DFT results

* GaPSe3S [P1, triclinic]: r2SCAN+rVV10 bulk modulus 27 GPa
* La2Pd4Pt2Ge [I4/mmm, tetragonal]: r2SCAN permittivity at 633 nm (ε1) 0.70, permittivity at 633 nm (ε2) 16
* NbMnFeGe [F-43m, cubic]: r2SCAN shear modulus 73.4 GPa, Young's modulus 189 GPa, Poisson ratio 0.28, density 8.40 g/cm³, hydrostatic bulk modulus 146 GPa, universal anisotropy index 0.68
* TlAgO(SeO4) [C2/c, monoclinic]: r2SCAN volume 15 Å³ per atom
* Cs2ReI2Cl4 [I4/mmm]: r2SCAN+rVV10 largest spin moment within a sphere 1.82 μB
* Ba4Ga5 [P6_3/mmc, hexagonal]: r2SCAN wavelength (dip in reflectance) 480 nm, reflectance (dip in reflectance) 47 %
* La4MgNi2 [Cc, monoclinic]: r2SCAN nearest neighbours (La–Ni) 2.64 Å, nearest neighbours (Mg–Ni) 2.66 Å
* ErFe6Sn6 [Cmcm, orthorhombic]: r2SCAN electrons per atom (filled shells, Er 5d) 2.6, band centre from the Fermi level (filled shells, Er 5d) -2.97 eV, electrons per atom (filled shells, Fe 3d) 6.8, band centre from the Fermi level (filled shells, Fe 3d) -2.90 eV, electrons per atom (filled shells, Sn 5s) 1.4, band centre from the Fermi level (filled shells, Sn 5s) -8.11 eV
* CuHg2GaTe4 [I-42m, tetragonal]: r2SCAN+rVV10 quadrupole coupling size (Ga) 5.35 MHz, highest NQR line (Ga) 2.67 MHz, field gradient Vzz (Te) 18.6 ×10²¹ V/m², field gradient's asymmetry (Te) 0.65
* Sr8Ru3N8 [C2/m, monoclinic]: r2SCAN states at the Fermi level 0.50 per eV per atom
* MoNi5Zn4 [P4/mmm, tetragonal]: r2SCAN mean Bader basin volume (Mo) 13.8 Å³, mean Bader basin volume (Ni) 12.0 Å³, mean Bader basin volume (Zn) 11.1 Å³
* Ag2PdF6 [P-31m, trigonal]: r2SCAN volume 14 Å³ per atom